We ran r2SCAN+rVV10 on K3Ir9In3Sn8 (space group P3m1) and found that its average volume per atom is 24.4 Å³/atom.
We ran r2SCAN meta-GGA on H at an interstitial site (H_i) in Be4CuPt (space group F-43m, cubic) (remark: in a cell of 24 atoms) and found that its binding energy Eb of one inserted H atom is -0.82 eV and its volume change on inserting one H atom is 3.0 Å3.
When the (0001) facet of In2N2Zr3 (space group R-3m, rhombohedral) is calculated with r2SCAN meta-GGA (remark: on (0001), next to In), the ΔE‡_diss from H2O(g) (r²SCAN) is 0.74 eV, the r²SCAN barrier height ΔE‡ for dissociating adsorbed H2O is 1.03 eV, the r2SCAN TS energy for H2O dissociation relative to the gas-phase molecule and clean surface is 0.74 eV and the r2SCAN dissociative adsorption energy of H2O (adjacent fragments) is -0.13 eV.
When Al2As3In (space group Pmn21, orthorhombic) is calculated with r2SCAN+rVV10, the average volume per atom is 24.4 Å³/atom.